Simulation summary

Compound & Symmetry & Theory & Result \\
\hline
tetragonal BiFe(AsO$_4$)$_2$ & No. 119 & r²SCAN+U & conduction-band density-of-states effective mass 13 m₀; N$_c$ at room temperature 1.2e+21 cm^-3; energy difference from the first conduction band to the next with the same spin 0.00 eV; hole effective mass 0.68 m₀; m*$_{DOS}$,h 1.7 m₀; effective density of states at the valence band edge at room temperature 5.4e+19 cm^-3 \\
Tl2ScPuSe4 & P2/m & r²SCAN+rVV10 & conduction-band density-of-states effective mass 14 m₀; N$_c$ at room temperature 1.4e+21 cm^-3; energy difference from the first conduction band to the next with the same spin 0.03 eV; hole effective mass 12 m₀; m*$_{DOS}$,h 13 m₀; effective density of states at the valence band edge at room temperature 1.1e+21 cm^-3 \\
KScCrBr6 & C2/c & r²SCAN+U+rVV10 & conduction-band density-of-states effective mass 9.9 m₀; N$_c$ at room temperature 7.8e+20 cm^-3; energy difference from the first conduction band to the next with the same spin 0.00 eV; separation between the spin-up and spin-down conduction band minima 0.61 eV; hole effective mass 29 m₀; m*$_{DOS}$,h 8.3 m₀ \\
orthorhombic Ba$_2$HfSeS$_3$ & No. 71 & r²SCAN+rVV10 & conduction-band density-of-states effective mass 0.86 m₀; N$_c$ at room temperature 2e+19 cm^-3; E$_{CB2}$ − E$_{CB1}$ 0.88 eV; hole effective mass 0.98 m₀; m*$_{DOS}$,h 2.2 m₀; effective density of states at the valence band edge at room temperature 8.3e+19 cm^-3 \\
orthorhombic KZnAuSe$_2$ & No. 67 & r²SCAN+rVV10 & conduction-band density-of-states effective mass 0.41 m₀; N$_c$ at room temperature 6.6e+18 cm^-3; E$_{CB2}$ − E$_{CB1}$ 0.55 eV; hole effective mass 0.42 m₀; m*$_{DOS}$,h 0.86 m₀; effective density of states at the valence band edge at room temperature 2e+19 cm^-3 \\
trigonal Rb$_3$V$_5$O$_{14}$ & No. 157 & DFT (r2SCAN) & conduction-band density-of-states effective mass 6.2 m₀; N$_c$ at room temperature 3.9e+20 cm^-3; E$_{CB2}$ − E$_{CB1}$ 0.00 eV; hole effective mass 3.8 m₀; m*$_{DOS}$,h 11 m₀; effective density of states at the valence band edge at room temperature 9.2e+20 cm^-3 \\
orthorhombic RbI$_3$ & No. 62 & r²SCAN+rVV10 & conduction-band density-of-states effective mass 5.0 m₀; N$_c$ at room temperature 2.8e+20 cm^-3; E$_{CB2}$ − E$_{CB1}$ 0.00 eV; hole effective mass 3.1 m₀; m*$_{DOS}$,h 5.3 m₀; effective density of states at the valence band edge at room temperature 3.1e+20 cm^-3 \\
monoclinic K$_3$Ce$_2$TiS$_6$ & No. 12 & r²SCAN+rVV10 & conduction-band density-of-states effective mass 3.1 m₀; N$_c$ at room temperature 1.4e+20 cm^-3; energy difference from the first conduction band to the next with the same spin 0.05 eV; m*$_{DOS}$,h 26 m₀; effective density of states at the valence band edge at room temperature 3.3e+21 cm^-3; energy separation to the next valence band of the same spin 0.03 eV \\